We ran PBEsol on HSE06 geometries on a complex of a W-for-Hf substitution and a C-for-O substitution in monoclinic HfO2 (charge -1, spin 1/2, on the O site with 4 Hf at a mean 2.20 Å, about C1 symmetry, nucleus: W with 1 C at 1.85 Å and 6 O at 2.00 to 2.71 Å, part of the defect and with the most spin) (remark: transition-metal guests' couplings missed their lab check; much of the isotropic part may be the PAW potential's error; the PAW potential made test molecules' isotropic parts too large; the orbital term is left out, and may be large; the isotropic part lacks core polarization) and found that its A_iso(¹⁸³W) is -116 MHz. We ran PBEsol on HSE06 geometries on a W-for-Hf substitution in ZrHfO4 (space group Pc) (polar orthorhombic phase, Hf and Zr in alternate (001) planes, charge -2, spin 1, about C1 symmetry, nucleus: W with 6 O at 2.07 to 2.28 Å and 1 Zr at 2.87 Å, part of the defect and with the most spin) (remark: transition-metal guests' couplings missed their lab check; this charge is never the stable one; much of the isotropic part may be the PAW potential's error; the PAW potential made test molecules' isotropic parts too large; the orbital term is left out, and may be large; the isotropic part lacks core polarization) and found that its A_iso(¹⁸³W) is -83.4 MHz.